Computed values

Task: estimate the DFT-HSE06 result for ruthenium disulfide (Pa3̄) (fixed RuSe₂ cell).
Answer: calculated minimum direct energy gap 1.834 eV
Experimentally, unstrained RuS2 (Pa-3) has a smallest direct gap of 1.85 eV.

Task: estimate the DFT-PBE result for WSO6 (P4mm) (remark: without LO-TO splitting).
Answer: highest optical phonon frequency at Γ 1242 1/cm